Computed values

GGA-PBEsol predicts that La3Ag3Sb4 [I-43d] has an E_form of -0.8 eV per atom.
vdW-DF-cx predicts that Y2Pd5Si2 [P4/mmm] has an E_form of -1.0 eV per atom.
rVV10+SOC gives barium silicide [P6/mmm] an E_form of -0.3 eV per atom. Experimentally, BaSi2 (Pnma) has a formation enthalpy of -36.6 kcal/mol, or -0.529 eV/atom (298 K).
GGA-PBEsol gives SrCa2In2As4 [P-1] (P-1 order) an E_form of -0.8 eV per atom.
HSE gives BaYTi2O6 [P4/mmm] (remark: doubtful: it includes the strain energy of another functional's geometry) an E_form of -3.3 eV per atom.
r²SCAN gives Ba2IrInO6 [C2/m] (remark: doubtful: it includes the strain energy of another functional's geometry) an E_form of -2.1 eV per atom.
PET-OMat-S (machine-learned potential) gives Cr3W6Mo2 [C2/m] an E_form of 0.1 eV per atom.
r²SCAN-L gives Hf2Ni4ZnAl [P-3m1] an E_form of -0.5 eV per atom.
r²SCAN+D3(BJ) predicts that C4H4N6O5 [P21/c] has an E_form of -0.2 eV per atom.
PET-OMat-S (machine-learned potential) predicts that LaIrSiP [P4/nmm] has an E_form of -1.2 eV per atom.
rVV10 predicts that C10H34N4Li2O22P4 [P-1] (remark: doubtful: the cell isn't fully relaxed) has an E_form of -1.0 eV per atom.
r²SCAN gives Ba3Ga4Si2 [C2/m] an E_form of -0.6 eV per atom.
GGA-PBEsol gives MgAu4P2 [P42/mnm] an E_form of -0.1 eV per atom.
SG4 gives NaAgZn2F6 [P4/mmm] (remark: doubtful: it includes the strain energy of another functional's geometry) an E_form of -2.0 eV per atom.
SevenNet-0 (machine-learned potential) predicts that Cs2RbAgF6 [Fm-3m] has an E_form of -2.1 eV per atom.
r²SCAN+D3(BJ) gives SbSeCl [Cm] (remark: doubtful: it includes the strain energy of another functional's geometry) an E_form of -0.6 eV per atom.